First-principles data

tetragonal CaAg2TiS4 (I-42m) / r²SCAN / hole effective mass in the ab plane 1.1 m_e / hole eff. mass (c direction) 1.2 m_e
cubic HfVF6 (Fm-3m) / r2SCAN+U / ΔHf -3.68 eV per atom
triclinic C18H30N8NiO10 (P-1) / r2SCAN+rVV10 / ΔHf -0.43 eV per atom
orthorhombic Mg2RhIrO8 (Cmmm) / r²SCAN / mean Rh spin magnetic moment including the spin polarization it induces 1.99 Bohr magnetons